Crystal; Symmetry; Method; Computed band gap [eV]
K2NpSnCl8; P2/m, #10; r²SCAN+U; 1.08
Ti3O5(SeO3); P1, #1; HSE06; 3.94